DFT results

* MgCd$_{7}$Se$_{4}$Te$_{4}$ in Cm, #8, close pair: hybrid DFT (HSE06) minimum Mg–Mg separation 4.236 Å
* Pb$_{4}$Sn$_{3}$S$_{7}$ in R3m, #160, substitutional bismuth impurity at the lead site (site 2 of 4), 25% Bi: hybrid DFT (HSE06) calculated ε(lowest unoccupied) − ε(highest occupied) 0.000 eV
* SrScAgSSe$_{2}$(1 1 0) surface in Cmcm, #63, 3.8 Å film: MS1 electron affinity 3.4 eV
* Pb$_{4}$SnS$_{3}$Se$_{2}$ in Cm, #8, substitutional bismuth impurity at the selenium site (next to 6 Pb), 1 in 6: hybrid DFT (HSE06) calculated largest E$_{g}$ near the Fermi energy 0.335 eV, calculated ε(lowest unoccupied) − ε(highest occupied) 0.000 eV
* Cd$_{2}$SnGeP$_{4}$(1 0 0) surface in I-4, #82, 5.8 Å film: DFT (r2SCAN) surface energy σ 0.7 J m-2
* ScHf$_{3}$Pt$_{2}$, (110) film, about 8 Å thick (on the ordered crystal's own axes), with Y for the outermost Sc: mBEEF average DOS within approximately ±0.2 eV of the Fermi level 0.867 states/eV per atom
* Pd$_{3}$Te$_{2}$(1 0 0) surface in Cmcm, #63, 7.8 Å film: DFT (LDA) (remark: doubtful) average DOS within approximately ±0.2 eV of the Fermi level 0.523 states/eV per atom
* Ba$_{3}$ScZr$_{2}$O$_{9}$ in P-3m1, #164: HISS average DOS within approximately ±0.4 eV of the Fermi level 0.444 states/eV per atom
* W$_{3}$Ru in Pm-3n, #223, substitutional niobium impurity at the tungsten site, 1 in 24: DFT (r2SCAN) average DOS within approximately ±0.4 eV of the Fermi level 0.905 states/eV per atom
* Sn$_{2}$InSbTe$_{5}$ in P2$_{1}$, #4: DFT (r2SCAN) (remark: doubtful: the k-points may have missed a band edge, or a crossing of bands) hole effective mass m$_{h}$* harmonically averaged over directions 0.424 m0
* bct Sn in I4/mmm, #139: optB86b-vdW average DOS within approximately ±0.2 eV of the Fermi level 0.528 states/eV per atom, Fermi velocity averaged over the Fermi surface 15.20 10⁵ m/s
* Y3Sb2S in P-3m1, (10-10) surface, 14.4 Å film: r2SCAN+D3(BJ) surface energy σ 1.6 J m-2
* Cu3Ge in P63/mmc, (0001) surface, 12.5 Å film: vdW-DF2 work function Φ 4.9 eV; vs lab value: Cu3Ge (ε1, orthorhombic, Pmmn): work function = 4.47 eV (film, epitaxial on c-plane sapphire, average, calibrated against HOPG, KPFM)
* InGaAsSb in P4mm, Se substituting for As, 1 in 8: DFT (LDA) average DOS within approximately ±0.4 eV of the Fermi level 0.385 states/eV per atom
* Zr$_{2}$Ta$_{4}$C$_{5}$Si in Pm, #6: hybrid DFT (HSE06) average DOS within approximately ±0.4 eV of the Fermi level 0.244 states/eV per atom
* Ni$_{5}$Pt$_{4}$ in I4/mmm, #139: PBEsol+DMFT largest local d moment surviving at long times in the paramagnet 0.355 μB, largest equal-time local magnetic moment of any d shell 1.061 μB, quasiparticle mass enhancement factor m*/m$_{b}$ 1.745